Calculated properties

Crystal & Functional & Absolute difference between the RPA and DFT formation energies [eV atom⁻¹] \\
\hline
B2 yttrium monoantimonide & derived from ABINIT (r2SCAN) and from the RPA on formation and cohesion (on r2SCAN's orbitals) & 0.006 \\